Simulation summary

Crystal & Space group & Case & Functional & Remark & Result \\
\hline
Ru(CH2C(CH)CH2)(CO)3 adsorbed on Ru(10-15) & - & - & rev-vdW-DF2 & some starts fell apart, so it may be short-lived & shortest bond from adsorbate Ru to surface Ru 2.75 Å; shortest bond from adsorbate C to surface Ru 1.98 Å; shortest bond from adsorbate O to surface Ru 2.31 Å; longest Ru-C bond length within the adsorbate 2.12 Å; longest C-C bond length within the adsorbate 1.47 Å; longest C-O bond length within the adsorbate 1.23 Å \\
non-crystalline In–Ga–Zn oxide with [In]:[Ga]:[Zn] = 1:1:2 & - & Zn atom (bonded to 4 O; 3.76 Å from the defect) at interstitial H (charge +1; as a hydroxyl; nearest metals Ga at 2.4 Å, Zn at 2.5 Å, Zn at 2.6 Å, Zn at 2.8 Å and Ga at 2.9 Å) & r²SCAN & not checked against measurements; a learned potential made the glass; without the cell's charged background, about 0.2 eV higher per unit of positive charge; with the core hole its sign may differ & initial-state Zn 1s binding-energy shift (relative to its element's mean in the defect-free film) 0.04 eV; initial-state Zn 1s binding-energy shift (relative to the same atom without the defect) -0.12 eV \\
bare Cu(111) surface & - & RuO4 adsorbed on a full inhibitor layer of butylphosphonic acid (bound by BuPO3H2 → PC4H10O3* + ½ H2; 5.4 per nm²), 1.48 nm² cell, gas at 10 Pa & transition-state theory on r²SCAN+rVV10 & not checked against measurements; the adsorbed precursor is ionized, so this holds only at about one per cell; with estimated vibrations & log10 of the equilibrium fractional coverage by the intact molecule, ignoring reactions (250 °C) -5.6 \\
clean amorphous InGaZnO$_{4}$ & - & surface O atom (bonded to Zn and 2 In, and to Mg of the adsorbate; 1.8 Å below the adsorbate-free surface's top heavy atom) beside reacted MgCp2 (split into C5H5Mg (on O and Zn) and C5H5 (on In)), coverage 0.86 per nm² & r²SCAN on r²SCAN+rVV10 geometries & one small patch, and a learned potential made the glass; other products may be lower & Bader charge of O (ground state) -1.33 e; Bader charge of O (with the core hole, counting its charge) -0.84 e \\
amorphous In-Ga-Zn oxide (In:Ga:Zn = 1:1:4) & - & In atom (neighbours O at 2.11, 2.18, 2.18, 2.23, 2.25 and 2.35 Å; nearest metal Zn at 3.03 Å; 4.49 Å from the defect) at an O vacancy (charge +1; the missing O was bonded to 4 Zn; nearest metals Zn at 1.8 Å, Zn at 1.9 Å, Zn at 2.0 Å, Zn at 2.3 Å and Ga at 3.5 Å) & LAK on r²SCAN geometries & not checked against measurements; a learned potential made the glass; the isotropic part lacks core polarization; this form is never the stable one in HSE06 & isotropic ¹¹⁵In hyperfine coupling 21.6 MHz; principal ¹¹⁵In hyperfine value (smallest in size) 21.1 MHz; principal ¹¹⁵In hyperfine value (middle in size) 21.2 MHz; principal ¹¹⁵In hyperfine value (largest in size) 22.4 MHz \\
amorphous SiO2 with 4.1 OH per nm² & - & diethylzinc adsorbed on a full inhibitor layer of (dimethylamino)trimethylsilane (bound by SiMe3(NMe2) + H* → SiC3H9* + C2H7N; 2.8 per nm²), 1.45 nm² cell & transition-state theory on optB88-vdW//r²SCAN+rVV10 & not checked against measurements; one patch of a glass that a learned potential made; the slab has a lower form; with estimated vibrations & Arrhenius activation energy of molecular desorption (250 °C) 0.59 eV; log10 of the rate constant of molecular desorption in s⁻¹ (150 °C) 9.9; log10 of the rate constant of molecular desorption in s⁻¹ (250 °C) 11.3; log10 of the rate constant of molecular desorption in s⁻¹ (350 °C) 12.2 \\
otherwise H-covered Si(110) & - & band of the bend of SiH bonded to Ge (mixed with the bend of H bonded to two Si; one mode per cell) at the reacting site after the step SiH2Cl* → SiH* + HCl(g) (at two bonded surface atoms (Ge-SiH2Cl and Ge-H)), 1.3 nm² cell & rev-vdW-DF2 & not checked against measurements; the product may have lower forms & infrared intensity (per cell, field normal to the surface) 2.2 km/mol \\
cubic cobalt (Co) & Fm-3m & freestanding 0.8 nm thick membrane with (111) surface orientation, made, 4 atomic layers & GGA-PBEsol & not checked against measurements & excess energy over the bulk crystal (0 K) 0.392 eV/atom; excess energy per nominal surface area (0 K) 2.42 J/m² \\
germanium (Ge) & - & O$_{i}$-P$_{Ge}$ pair, in its lowest form at each charge & DD-r²SCAN & - & relaxation volume (charge +1, Fermi level at the valence band top) 10.2 Å³; relaxation volume (charge +1, Fermi level at the conduction band bottom) 18.0 Å³; slope of the formation energy with tensile biaxial strain in the (001) plane (charge +1, Fermi level at the valence band top, minimum over orientations) -67 meV/%; slope of the formation energy with tensile biaxial strain in the (001) plane (charge +1, Fermi level at the valence band top, maximum over orientations) -59 meV/%; slope of the formation energy with tensile strain under uniaxial stress along [110] (charge +1, Fermi level at the valence band top, minimum over orientations) -82 meV/%; slope of the formation energy with tensile strain under uniaxial stress along [110] (charge +1, Fermi level at the valence band top, maximum over orientations) 16 meV/% \\
clean NiAl(110) surface & - & surface Al atom (bonded to 6 Ni and 4 Al, and to C of the adsorbate; level with the adsorbate-free surface's top heavy atom; one of 2 alike) beside reacted CF2 (split into CF (on Al and Ni) and F (on Al)), coverage 1.08 per nm² & r²SCAN ΔSCF on r²SCAN+rVV10 geometries & its lab check passed, but had no case like this; other products may be lower & core-level Al 2p3/2 binding-energy shift (relative to the substrate's own line) 0.04 eV; initial-state part of the Al 2p3/2 shift (relative to the substrate's own line) 0.23 eV; final-state (screening) part of the Al 2p3/2 shift (relative to the substrate's own line) -0.19 eV \\
a-HfO$_{2}$ with a surface OH coverage of 6.7 per nm² & - & reaction O-H* + Hf(MeCp)2Me(OMe) → O-Hf(MeCp)2(OMe)* + CH4 (Hf(MeCp)2Me(OMe) = methoxo(methyl)bis(methylcyclopentadienyl)hafnium) at a full inhibitor layer of acetylacetone (enol) (bound by Hacac + OH* → C5H7O2* + H2O; 3.3 per nm²), 1.19 nm² cell, gas at 10 Pa & transition-state theory on optB88-vdW//r²SCAN+rVV10 & not checked against measurements; a higher saddle may lie on the way; a spectator ligand has slipped on or left its metal; a surface atom is drawn up, over an unknown barrier; an unconfirmed saddle; one patch of a glass that a learned potential made; the separated products may be too high; with estimated vibrations & log10 of the net rate per site in s⁻¹, ignoring competing reactions (150 °C) -24.0; log10 of the net rate per site in s⁻¹, ignoring competing reactions (250 °C) -20.4; log10 of the net rate per site in s⁻¹, ignoring competing reactions (350 °C) -17.9 \\
Si$_{44}$N$_{62}$H$_{26}$ model of a-SiN:H with 20% hydrogen content & - & reaction Si-H + H2O → Si-OH + H2 of one molecule with one Si-H bond, at one 1.49 Å bond picked for a low transition state, with the attacked Si bonded to 1 H and 3 N, and the leaving H to 1 Si & r²SCAN+rVV10 & not checked against measurements; the glass is a bond-switching model & energy of the molecule beside the bond before it reacts (relative to the free gas and the empty glass) 0.11 eV \\
cubic IrAl & Pm-3m & one N atom captured by the Al monovacancy, N next to 3 Al and 2 Ir & r²SCAN+rVV10 on rescaled r²SCAN geometries & not checked against measurements; the real crystal is probably full of vacancies, unlike this ideal one & binding energy of interstitial N to the vacancy (positive if they attract, without zero-point energy) 0.16 eV; binding energy of interstitial N to the vacancy (positive if they attract, with zero-point energy from r2SCAN) 0.14 eV \\
orthorhombic titanium disilicide (TiSi$_{2}$) & Cmcm & point defect F$_{i}$ & RPBE + defect scattering theory & not checked against measurements & residual resistivity in the dilute limit (averaged over directions) 46.3 μΩ cm per at.% \\
gas-phase dissociation TiCl2(OtBu)⁺ → TiCl(OtBu)⁺ + Cl & - & - & ωB97M-V//ωB97X-D3(BJ) & not checked against measurements & dissociation energy at 0 K 3.59 eV \\
fluorinated α-Al2O3(1-102), with 8.2 terminal F and 8.2 bridging F per nm² & - & recoil ejection of AlF from the surface, kick along the outward normal to the group AlF as a whole with ligands that it shared with its neighbours, which has 5 Al-O and 2 F-Al bonds to the surface and whose Al lies 3.19 Å below the highest atom, 1.22 nm² cell at 0 K, one trajectory after a recoil of 21.16 eV & r²SCAN molecular dynamics & - & gain in potential energy (at 59.94 fs) 9.51 eV; gain in potential energy (at 72.04 fs) 10.32 eV; gain in potential energy (at 87.09 fs) 10.75 eV; gain in potential energy (at 105.87 fs) 11.95 eV; gain in potential energy (at 122.83 fs) 10.18 eV; gain in potential energy (at 140.15 fs) 10.22 eV \\